DFT results

monoclinic ordered Mg$_{0.75}$Hg$_{0.25}$O [C2/m, monoclinic]; r2SCAN; mean distance from the Hg site to its 6 nearest neighbours 2.368 Å